Computed values

Within DFT-LDA, the (110) surface of Nb2CrMn [Fm-3m] (6.5 Å thick) is found to have a magnetic moment of 0.5 Bohr magnetons per atom.
Within DFT-LDA, TiRh2Co [C2/m] is found to have a magnetic moment of 0.0 Bohr magnetons per atom.
The (100) surface of Ir2CoNi [I-4m2] (3.6 Å thick) was studied in DFT (PBEsol), where its magnetic moment equals 0.7 Bohr magnetons per atom.
Within MVS, Co (cobalt) [Fm-3m] is found to have a magnetic moment of 1.8 Bohr magnetons per atom. In experiments on it, the saturation moment per atom is 1.7 μB (fcc, bulk phase value).
Within hybrid DFT (HSE06), a (001) film of Co2Ag2Cu (about 11 Å thick (on the ordered crystal's own axes), with Ru for the outermost Ag) is found to have a magnetic moment of 1.2 Bohr magnetons per atom.
A (0001) film of Co2Se3 (cobalt sesquiselenide) (ca. 10 Å thick, outermost cobalt exchanged for iron) was studied in DFT (PBEsol), where its magnetic moment equals 0.1 Bohr magnetons per atom.
Within PBEsol+SOC, the (110) surface of Rh4Co [I4/m] (4.2 Å thick) is found to have a magnetic moment of 0.9 Bohr magnetons per atom.
A (110) film of GdCu2In (about 9 Å thick, with Lu for the outermost Gd) was studied in DFT (PBEsol), where its magnetic moment equals 0.9 Bohr magnetons per atom.
Within DFT (PBEsol), the (10-10) surface of Sc2Co3Si [P63/mmc] (8.6 Å thick) is found to have a magnetic moment of 0.1 Bohr magnetons per atom.
Within DFT (r2SCAN), MnNi2S6 [C2/m] is found to have a magnetic moment of 0.3 Bohr magnetons per atom.
Within N12, the (100) surface of MnCoNi2 [I4/mmm] (5.2 Å film) is found to have a magnetic moment of 1.5 Bohr magnetons per atom.
Co3NiCu6 [C2] was studied in DFT (PBEsol), where its magnetic moment equals 0.5 Bohr magnetons per atom.
The (11-20) surface of TlCdCrCl6 [P312] (13.0 Å thick) was studied in EV93, where its magnetic moment equals 0.3 Bohr magnetons per atom.
Within DFT (PBEsol), the (110) surface of Li2UBr6 [C2/m] (11.4 Å thick) is found to have a magnetic moment of 0.2 Bohr magnetons per atom.
Within DFT (r2SCAN), the (10-10) surface of Y6MnAs2 [P-62m] (20.2 Å thick) is found to have a magnetic moment of 0.1 Bohr magnetons per atom.
Within hybrid DFT (HSE06), Co7Ga3 [C2/m] is found to have a magnetic moment of 1.2 Bohr magnetons per atom.
Within hybrid DFT (HSE06), the (100) surface of ScCoH3 [Cmcm] (3.4 Å thick) is found to have a magnetic moment of 0.2 Bohr magnetons per atom.
A sheet of CrGa2S4 [P-3m1] (1 layer) was studied in hybrid DFT (HSE06), where its magnetic moment equals 0.6 Bohr magnetons per atom.
The (001) surface of α-gadolinium sesquisulfide (22.6 Å thick) was studied in hybrid DFT (HSE06), where its magnetic moment equals 2.8 Bohr magnetons per atom.
Within DFT-LDA, YMn2PN [Cmcm] is found to have a magnetic moment of 0.8 Bohr magnetons per atom.
Mg6MnGa2 [P-62m] was studied in MS1 (remark: not the ground state), where its magnetic moment equals 0.4 Bohr magnetons per atom.
The (100) surface of Pb2FeTaO6 (lead iron tantalate) [I4/m] (5.6 Å thick) was studied in r2SCAN+rVV10 (remark: not the ground state), where its magnetic moment equals 0.5 Bohr magnetons per atom.
Within hybrid DFT (HSE06), the (110) surface of FeCo4Pt5 [Pmmm] (8.6 Å thick) is found to have a magnetic moment of 1.4 Bohr magnetons per atom.
Within MS0, the (100) surface of Co2Cu5 [Immm] (3.7 Å thick) is found to have a magnetic moment of 0.6 Bohr magnetons per atom.